Computed values

* Cu18Sc17AlO36 in P-3m1, element: Al: r2SCAN, harmonic RMS displacement of Al along one axis at 298 K (r2SCAN) 0.068 angstrom